DFT results

Formula & Symmetry & Method & Result & expt. \\
\hline
chrysoberyl (BeAl$_{2}$O$_{4}$) & - & r²SCAN & static dielectric constant κ 9 & static permittivity 8.93 (chrysoberyl) \\
hexagonal BaZn(BO$_{3}$)F & #174 & HSE06 & calculated direct gap E$_{g}$^dir 6.15 eV & - \\